r2SCAN gives Ir3Ti2V (Pmmm, orthorhombic) an atomic volume of 14.5 A^3/atom.
r2SCAN+U gives NiCo3O8 (C2/m) a V_zz(Ni) of -1.75 ×10²¹ V/m², an EFG asymmetry parameter η at the Ni site of 0.82, an absolute value of the nuclear quadrupole coupling constant of nickel of 6.85 MHz and a highest NQR transition frequency for Ni of 3.79 MHz.
r2SCAN gives BaAgP3O9 (P212121) an electron effective mass along a of 0.53 mₑ, an effective mass of electrons along the crystallographic c axis of 0.57 mₑ and a b-axis electron effective mass of 0.57 mₑ.
r2SCAN predicts that Mn3P (I-4, tetragonal) has a Mn 3d electron count per atom (filled states) of 5.7, an occupied Mn 3d band centre relative to E_F of -2.74 eV, a P 3p electron count per atom (filled states) of 4.1 and an occupied P 3p band centre relative to E_F of -5.24 eV.
r2SCAN gives CdO11P3Ra2 (Imm2, orthorhombic) an energy above hull (E_hull) of 49 meV atom⁻¹, a cohesive energy E_c of 5.24 eV per atom, a calculated density of 5.49 g/cm³ and a formation energy E_f calculated with spin–orbit coupling (SOC) of -2.568 eV per atom.
r2SCAN gives La2O4 (Amm2, orthorhombic) a K/G of 2.16, a v_l of 5.23 km s⁻¹, a transverse speed of sound of 2.80 km s⁻¹, a Debye velocity of 3.13 km s⁻¹, a T_Debye of 373 K and a κ_min of 0.97 W/(m·K).
r2SCAN+rVV10 gives S4SiTlY (P212121, orthorhombic) a Bader volume averaged over Tl sites of 31.5 Å³, a Bader volume averaged over Y sites of 14.6 Å³, a Bader volume averaged over Si sites of 5.3 Å³ and a Bader volume averaged over S sites of 29.6 Å³.
r2SCAN+U predicts that BaCaMnF7 (P21/c) has an absolute value of the nuclear quadrupole coupling constant of calcium of 2.56 MHz, a highest NQR transition frequency for Ca of 0.539 MHz, a V_zz(Mn) of -6.73 ×10²¹ V/m², an EFG asymmetry parameter η at the Mn site of 0.47, an absolute value of the nuclear quadrupole coupling constant of manganese of 53.7 MHz and a highest NQR transition frequency for Mn of 15.5 MHz.
r2SCAN gives Au3GaPd6 (P21/m, monoclinic) a V_zz(Ga) of 2.37 ×10²¹ V/m², an EFG asymmetry parameter η at the Ga site of 0.36, an absolute value of the nuclear quadrupole coupling constant of gallium of 9.82 MHz and a highest NQR transition frequency for Ga of 5.02 MHz.
r2SCAN predicts that Al3CoSc2 (P63/mmc, hexagonal) has an atomic volume of 16.5 A^3/atom.
r2SCAN predicts that VAlB (Cmcm) has a mean V spin magnetic moment including the spin polarization it induces of 0.24 μ_B.
r2SCAN+rVV10 predicts that AlHSSe (Cm, monoclinic) has a formation energy from the elements of -0.71 eV per atom.
r2SCAN predicts that HoNi2B2C (I4/mmm) has a B–C nearest-neighbor distance of 1.49 Å, a Ni–B nearest-neighbor distance of 2.07 Å and a Ho–C nearest-neighbor distance of 2.47 Å.
r2SCAN predicts that BiCu2LiO4 (P4/nmm, tetragonal) has an electron band mass of 2.10 mₑ.
r2SCAN predicts that Al3GeSc2 (R-3m, rhombohedral) has an average net Bader charge per Sc atom of 1.33 e, an average net Bader charge per Al atom of -0.13 e and an average net Bader charge per Ge atom of -2.28 e.
r2SCAN+U predicts that Mg2MnO6Ta (P21/m, monoclinic) has a magnetization M of 0.00 Bohr magnetons per atom.